Computed values

r2SCAN predicts that a neutral germanium vacancy defect (site 5 of 5) in ordered Ge$_{0.625}$Si$_{0.375}$ (P3m1) (32-atom cell, Si-rich) has a formation energy of 3.4 eV.